Computed values

chalcopyrite In0.5Ga0.5P (space group I-42d, no. 122), gap: HSE06, wavelength: 1550, thickness: 500
functional: PBE with spin-orbit coupling, by independent particles and with the shift to HSE06's gap, at 1550 nm
real part of the refractive index at 1550 nm including spin-orbit effects (provided the direct gap exceeds the photon energy): 3.11
optical birefringence at λ = 1550 nm (spin-orbit interaction included, provided ħω is below the direct bandgap): 0.021